Simulation summary

| Crystal | Symmetry | Case | Theory | Result |
|---|---|---|---|---|
| AgZnF4 | P21/c | - | r2SCAN | bulk modulus 55 GPa |
| OSb₆Se₂Sn₉(101̄0) | P31m | - | r2SCAN | surface energy 0.35 J/m2 |
| AgCu₄Lu | F4̄3m | - | LDA | formation energy -0.26 eV/atom |
| CaFeO3 | Pnma | neutral O vacancy | r2SCAN+U | change of the net moment by a vacancy 2 μB |
| B₆MoTi₂ | P6/mmm | - | r2SCAN | net magnetic moment 0.00 μB/atom |
| Li4Sb | I4/m | - | r2SCAN+rVV10 | net magnetic moment 0.00 μB/atom |
| Ge₃O₁₆Ta₄ | I4̄3m | - | a learned potential, on a structure that the potential relaxed and DFT didn't | volume by a learned potential, on a structure that it relaxed and DFT didn't 12.12 Å³ per atom; formation energy by a learned potential, on a structure that it relaxed and DFT didn't -2.605 eV per atom; energy above rivals by a learned potential, on a structure that it relaxed and DFT didn't 59 meV per atom |
| iron palladium | P2/m | - | r2SCAN | density 9.80 g/cm³; energy above competing phases 47 meV/atom; cohesive energy 4.46 eV/atom; states at Fermi level 0.63 per eV per atom |